gaseous ZnCl2(py), name: dichloro(pyridine)zinc by binary-encounter-Bethe (BEB) theory on G0W0 levels//ωB97X-D3(BJ) (remark: not checked against measurements) => total electron-impact ionization cross section at 100 eV 21.5 Å², total electron-impact ionization cross section at 200 eV 17.6 Å², total electron-impact ionization cross section at 500 eV 10.7 Å², total electron-impact ionization cross section at 1000 eV 6.67 Å²
gaseous GeCl2(NH2)2, name: diaminodichlorogermane by binary-encounter-Bethe (BEB) theory on G0W0 levels//ωB97X-D3(BJ) (remark: not checked against measurements) => total electron-impact ionization cross section at 100 eV 14.7 Å², total electron-impact ionization cross section at 200 eV 11.5 Å², total electron-impact ionization cross section at 500 eV 6.63 Å², total electron-impact ionization cross section at 1000 eV 3.99 Å²